Formula & Space group & System & Theory & Result & experimental value \\
\hline
Rb2Cu2TiTe4 & C222 & Se substituting for Te, 1 in 16 & hybrid DFT (HSE06) & lattice constant a 6.186 Å; b 14.74 Å; cell parameter along the c axis 6.181 Å; mean dopant–neighbour distance over the 3 closest atoms 2.461 Å; lattice volume change on a per-atom basis -0.900 % & - \\
monoclinic W$_5$Mo$_4$ & C2/m & - & DFT (r2SCAN) & lattice constant a 9.994 Å; b 3.159 Å; cell parameter along the c axis 9.487 Å; volumetric mass density 15.23 g cm⁻³; average nearest-neighbor distance 2.735 Å; cell angle beta (conventional cell) 108.5 deg & - \\
trigonal Sc$_6$WSb$_2$ & P31m & Zr replacing Sc (Zr$_{Sc}$) (11-fold site), 1 in 18 & DFT (r2SCAN) & lattice constant a 7.609 Å; cell parameter along the c axis 4.107 Å; mean dopant–neighbour distance over the 11 closest atoms 3.238 Å; lattice volume change on a per-atom basis -0.421 % & - \\
MgZn2Te3 & I-4m2 & - & DFT (r2SCAN) & lattice constant a 4.394 Å; cell parameter along the c axis 18.81 Å & - \\
hexagonal Fe$_3$Sn & P6$_3$/mmc & - & DFT (PBEsol) & lattice constant a 5.350 Å; cell parameter along the c axis 4.255 Å & a = 5.458, c = 4.361 Å (Ni3Sn type (D0_19), X-ray diffraction) \\
monoclinic NaH$_2$S$_2$O$_4$ & C2 & P replacing S (P$_{S}$) (3-fold site), 1 in 8 & DFT (r2SCAN) & lattice constant a 14.87 Å; b 6.256 Å; cell parameter along the c axis 5.470 Å; mean dopant–neighbour distance over the 3 closest atoms 1.496 Å; lattice volume change on a per-atom basis 2.187 % & - \\
tetragonal Ta$_3$Pd$_7$Au$_2$ & I4/mmm & - & DFT (r2SCAN) & lattice constant a 3.937 Å; cell parameter along the c axis 24.13 Å & - \\
wurtzite-stannite MgCu$_2$SiSe$_4$ & - & C replacing Si (C$_{Si}$), 1 in 4 & hybrid DFT (HSE06) & lattice constant a 7.918 Å; b 6.753 Å; cell parameter along the c axis 6.472 Å; mean dopant–neighbour distance over the 4 closest atoms 2.010 Å; lattice volume change on a per-atom basis -3.017 % & - \\
orthorhombic NbPd$_2$ & Immm & - & DFT (PBEsol) & lattice constant a 2.803 Å; b 3.910 Å; cell parameter along the c axis 8.351 Å & - \\
orthorhombic BaIr$_2$Ga$_3$ & Cmcm & In replacing Ga (In$_{Ga}$) (6-fold site), 1 in 12 & DFT (r2SCAN) & lattice constant a 10.79 Å; b 7.777 Å; cell parameter along the c axis 5.706 Å; mean dopant–neighbour distance over the 6 closest atoms 2.705 Å; lattice volume change on a per-atom basis 1.806 % & - \\
Y2HfP3 & P-3m1 & Sr substituting for Y, 1 in 8 & DFT (PBEsol) & lattice constant a 3.857 Å; cell parameter along the c axis 9.588 Å; mean dopant–neighbour distance over the 6 closest atoms 2.859 Å; lattice volume change on a per-atom basis 1.890 % & - \\
tetragonal YNiSi & I4$_1$md & Co replacing Ni (Co$_{Ni}$), 1 in 10 & DFT (r2SCAN) & lattice constant a 4.000 Å; cell parameter along the c axis 13.52 Å; mean dopant–neighbour distance over the 3 closest atoms 2.262 Å; lattice volume change on a per-atom basis -0.081 % & - \\
hexagonal Mn$_6$Ge$_2$P & P$\bar{6}$2m & Ga replacing Ge (Ga$_{Ge}$), 1 in 6 & DFT (PBEsol) & lattice constant a 6.402 Å; cell parameter along the c axis 3.008 Å; mean dopant–neighbour distance over the 9 closest atoms 2.491 Å; lattice volume change on a per-atom basis -0.294 % & - \\
MgNi4P2 & P42/mnm & - & DFT (r2SCAN) & lattice constant a 6.963 Å; cell parameter along the c axis 3.472 Å & - \\
wurtzite InAs & P63mc & Cu substituting for In, 1 in 18 & DFT (r2SCAN) & lattice constant a 4.270 Å; cell parameter along the c axis 7.069 Å; mean dopant–neighbour distance over the 4 closest atoms 2.399 Å; lattice volume change on a per-atom basis -2.017 % & - \\
trigonal Fr$_2$BiF$_6$ & P$\bar{3}$m1 & - & DFT (r2SCAN) & lattice constant a 6.626 Å; cell parameter along the c axis 5.100 Å; volumetric mass density 6.584 g cm⁻³; average nearest-neighbor distance 2.367 Å; shortest nearest-neighbor distance 2.141 Å & - \\